Computed values

We ran B3LYP, of the electrons alone, at long wavelengths on KNbO3 (Pm-3m) and found that its n_max − n_min is 0.000 and its optical refractive index is 2.302. Measurements on KNbO3 (Amm2) find a refractive index of 2.2 (single crystal, at 633 nm). Measurements on KNbO3 (orthorhombic, Amm2) find a size of the birefringence of 0.1323 (single crystal, at 1064 nm).

When HgCaSi2P4 (I-4, no. 82) is calculated with r2SCANh, of the electrons alone, at long wavelengths, the n_max − n_min is 0.289 and the optical refractive index is 3.169.

When cubic ZrBaO3 (Pm-3m, no. 221) is calculated with r2SCAN, of the electrons alone, at long wavelengths, the n_max − n_min is 0.000 and the optical refractive index is 2.117.

When BiCdO2Cl (P21/m) is calculated with r2SCAN, of the electrons alone, at long wavelengths, the n_max − n_min is 0.120 and the optical refractive index is 2.105.

When Y2MoO6 (C2/c) is calculated with r2SCAN0, of the electrons alone, at long wavelengths, the n_max − n_min is 0.066 and the optical refractive index is 1.979.

When Y3GaO6 (Cmc21) is calculated with PBE0, of the electrons alone, at long wavelengths, the n_max − n_min is 0.036 and the optical refractive index is 1.907.

We ran HSE06, on the structure from r2SCAN+U, of the electrons alone, at long wavelengths on FeVMoO7 (P-1) and found that its n_max − n_min is 0.141 and its optical refractive index is 2.001.

When Ga2CaSe4 (Fddd, no. 70) is calculated with r2SCANh, of the electrons alone, at long wavelengths, the n_max − n_min is 0.289 and the optical refractive index is 2.430.

When Mo2Ba3O7 (I4/mmm, no. 139) is calculated with HSE06, on the structure from r2SCAN+U, of the electrons alone, at long wavelengths, the n_max − n_min is 0.098 and the optical refractive index is 2.428.

We ran r2SCAN, of the electrons alone, at long wavelengths on Cu2HgSiTe3S (Cm) and found that its n_max − n_min is 0.420 and its optical refractive index is 3.496.

When BaAg2SnS4 (I222) is calculated with r2SCAN, of the electrons alone, at long wavelengths, the n_max − n_min is 0.233 and the optical refractive index is 2.480.

We ran HSE06, of the electrons alone, at long wavelengths on ZnLi2GeO4 (Pc, no. 7) and found that its n_max − n_min is 0.026 and its optical refractive index is 1.717.